According to PBE, In3Ga2Al3N8 (P3m1) (+2.4% uniaxial strain along [11-20], other dimensions held) has a ⟨dNN⟩ of 1.985 Å, a smallest first-neighbour distance of aluminum of 1.889 Å and a longest Al–neighbour distance in the first coordination sphere of 2.018 Å. At the PBE level, Cr₂P (I4₁/amd, no. 141) (on the lattice of Mo2P) shows a ⟨dNN⟩ of 2.329 Å and an average distance from the Cr site to its 5 nearest neighbors of 2.555 Å. At the PBE level, AgSbO3 (R-3) (on the lattice of KSbO3) shows a ⟨dNN⟩ of 2.105 Å and an average distance from the Ag site to its 3 nearest neighbors of 2.362 Å. According to PBE, AlCr₂Ti₂N₃ (P6₃mc, no. 186) (-4.5% biaxial strain in the (0001) plane, other dimensions held) has a ⟨dNN⟩ of 2.076 Å, a smallest first-neighbour distance of aluminum of 2.643 Å and a longest Al–neighbour distance in the first coordination sphere of 2.851 Å. According to PBEsol, GeYInSe₄ (I4̄m2, no. 119) (on the lattice of GeBiInSe4) has a ⟨dNN⟩ of 2.775 Å and an average distance from the Y site to its 6 nearest neighbors of 2.837 Å. At the PBE level, a sheet of ZrPtS2Se2 (+0.8% biaxial strain in its plane) shows a ⟨dNN⟩ of 2.481 Å, a geometric thickness (center to center of the outermost atoms) of 3.219 Å, a smallest first-neighbour distance of zirconium of 2.463 Å and a longest Zr–neighbour distance in the first coordination sphere of 2.854 Å. At the PBEsol level, ordered Hf₀.₂₅Ti₀.₇₅Si (Pmmm, no. 47) (+2% uniaxial strain along [010], other dimensions held) shows a ⟨dNN⟩ of 2.629 Å, a smallest first-neighbour distance of silicon of 2.599 Å and a longest Si–neighbour distance in the first coordination sphere of 2.926 Å. According to PBE, RuPtGeSi (P21) (+3% biaxial strain in the (010) plane, other dimensions held) has a ⟨dNN⟩ of 2.555 Å, a smallest first-neighbour distance of germanium of 2.601 Å and a longest Ge–neighbour distance in the first coordination sphere of 3.276 Å. According to rVV10, InBP2 (P-6m2) (on the lattice of GaBP2) has a ⟨dNN⟩ of 2.099 Å and an average distance from the In site to its 3 nearest neighbors of 2.099 Å. According to PBE, a 2D sheet of ordered GeS₀.₅Se₁.₅ has a ⟨dNN⟩ of 2.503 Å, a geometric thickness (center to center of the outermost atoms) of 3.158 Å, a lattice parameter a of 3.579 Å, a lattice parameter b of 12.41 Å and an average distance from the Ge site to its 6 nearest neighbors of 2.548 Å. According to PBE+D3(BJ), InSbSe2Te (R3m) (+2% biaxial strain in the (0001) plane, other dimensions held) has a ⟨dNN⟩ of 2.877 Å, a smallest first-neighbour distance of selenium of 2.833 Å and a longest Se–neighbour distance in the first coordination sphere of 3.026 Å. According to PBEsol, MnCe₂N₂Cl₂ (I4/mmm, no. 139) (+3% uniaxial strain along [001], other dimensions held) has a ⟨dNN⟩ of 2.375 Å, a smallest first-neighbour distance of nitrogen of 1.866 Å and a longest N–neighbour distance in the first coordination sphere of 1.866 Å. At the PBE level, bcc In shows a ⟨dNN⟩ of 3.292 Å, a lattice parameter a of 3.802 Å and an average distance from the In site to its 8 nearest neighbors of 3.292 Å. At the LDA level, IrRu₂NbO₈ (Cmm2, no. 35) (+2% uniaxial strain along [001], other dimensions held) shows a ⟨dNN⟩ of 1.959 Å, a smallest first-neighbour distance of ruthenium of 1.926 Å and a longest Ru–neighbour distance in the first coordination sphere of 2.057 Å. According to PBEsol, a 2D sheet of CoFeTe₂ (+0.75% biaxial strain in its plane) (remark: doubtful) has a ⟨dNN⟩ of 2.464 Å, a geometric thickness (center to center of the outermost atoms) of 3.148 Å, a smallest first-neighbour distance of iron of 2.464 Å and a longest Fe–neighbour distance in the first coordination sphere of 2.680 Å. At the PBE level, a 2D sheet of VNb₂Mo₃S₁₂ (+3% biaxial strain in its plane) shows a ⟨dNN⟩ of 2.427 Å, a geometric thickness (center to center of the outermost atoms) of 3.075 Å, a smallest first-neighbour distance of vanadium of 2.385 Å and a longest V–neighbour distance in the first coordination sphere of 2.423 Å.